Computed values

According to r²SCAN, indium aluminum antimonide (InAl₄Sb₅) in Imm2, orthorhombic (remark: signs depend on the cell's orientation) has a nonlinear optical coefficient d32 of 89.9 pm/V, a nonlinear optical coefficient d31 of -84.4 pm/V and a nonlinear optical coefficient d33 of 2.07 pm/V.
At the r²SCAN level, C₆H₆CaCl₂N₂O in Pc, monoclinic (remark: signs depend on the cell's orientation) shows a nonlinear optical coefficient d33 of 1.38 pm/V, a nonlinear optical coefficient d13 of -0.39 pm/V, a nonlinear optical coefficient d12 of 0.37 pm/V, a nonlinear optical coefficient d32 of -0.28 pm/V, a nonlinear optical coefficient d11 of -0.23 pm/V and a nonlinear optical coefficient d31 of -0.05 pm/V.
According to r²SCAN, cadmium beryllium oxide (Cd₃BeO₄) in Pmn2₁, orthorhombic (remark: signs depend on the cell's orientation) has a nonlinear optical coefficient d33 of 24.9 pm/V, a nonlinear optical coefficient d31 of -18.2 pm/V and a nonlinear optical coefficient d32 of -14.3 pm/V.
At the r²SCAN level, zinc indium gallium telluride (ZnInGaTe₄) in I4̄, tetragonal (remark: signs depend on the cell's orientation) shows a nonlinear optical coefficient d14 of 101 pm/V and a nonlinear optical coefficient d31 of -14.1 pm/V.
At the r²SCAN level, cristobalite-like GeSe₂ in I4̄2d, tetragonal (remark: signs depend on the cell's orientation) shows a nonlinear optical coefficient d14 of 58.2 pm/V.
According to r²SCAN, PdP₂S₆ in C2, monoclinic (remark: signs depend on the cell's orientation) has a nonlinear optical coefficient d16 of 199 pm/V, a nonlinear optical coefficient d22 of -177 pm/V, a nonlinear optical coefficient d23 of 18.4 pm/V and a nonlinear optical coefficient d14 of 1.72 pm/V.
According to r²SCAN, zinc-blende BP (remark: signs depend on the cell's orientation) has a nonlinear optical coefficient d14 of -10.3 pm/V.
According to r²SCAN, Nd2(C3H2O6)3·6H2O in R32 (remark: signs depend on the cell's orientation) has a nonlinear optical coefficient d11 of 1.04 pm/V.
At the r²SCAN level, zirconium titanium oxide (ZrTiO₄) in P1, triclinic (remark: signs depend on the cell's orientation) shows a nonlinear optical coefficient d16 of 0.57 pm/V, a nonlinear optical coefficient d31 of 0.48 pm/V, a nonlinear optical coefficient d12 of -0.43 pm/V and a nonlinear optical coefficient d14 of -0.05 pm/V.
According to r²SCAN, CdAlSbSe in R3m (remark: signs depend on the cell's orientation) has a nonlinear optical coefficient d22 of 45.7 pm/V, a nonlinear optical coefficient d31 of 42.6 pm/V and a nonlinear optical coefficient d33 of -39.7 pm/V.
At the r²SCAN level, CaIn2ZrO6 in R3 (remark: signs depend on the cell's orientation) shows a nonlinear optical coefficient d11 of 1.95 pm/V, a nonlinear optical coefficient d22 of 1.10 pm/V, a nonlinear optical coefficient d33 of -0.27 pm/V and a nonlinear optical coefficient d31 of 0.18 pm/V.
At the r²SCAN level, Ag(C₈H₆ON₄S)(PF₆) in Cm, monoclinic (remark: signs depend on the cell's orientation) shows a nonlinear optical coefficient d12 of -27.1 pm/V, a nonlinear optical coefficient d11 of -12.4 pm/V, a nonlinear optical coefficient d32 of 1.23 pm/V, a nonlinear optical coefficient d31 of 1.21 pm/V, a nonlinear optical coefficient d13 of 0.63 pm/V and a nonlinear optical coefficient d33 of 0.20 pm/V.
At the r²SCAN level, CuAu-ordered AlCuS₂ (remark: signs depend on the cell's orientation) shows a nonlinear optical coefficient d31 of 7.55 pm/V.
According to r²SCAN, Ca2InGaS5 in Cmc21 (remark: signs depend on the cell's orientation) has a nonlinear optical coefficient d31 of -7.58 pm/V, a nonlinear optical coefficient d33 of -3.14 pm/V and a nonlinear optical coefficient d32 of 1.68 pm/V.
According to r²SCAN, strontium lanthanum zirconium oxide (SrLa₂ZrO₆) in R3, rhombohedral (remark: signs depend on the cell's orientation) has a nonlinear optical coefficient d11 of 1.25 pm/V, a nonlinear optical coefficient d31 of 1.02 pm/V, a nonlinear optical coefficient d33 of -0.49 pm/V and a nonlinear optical coefficient d22 of 0.04 pm/V.
At the r²SCAN level, Ba2InSbSe5 in Cmc21 (remark: signs depend on the cell's orientation) shows a nonlinear optical coefficient d32 of 9.00 pm/V, a nonlinear optical coefficient d31 of -2.61 pm/V and a nonlinear optical coefficient d33 of 2.49 pm/V.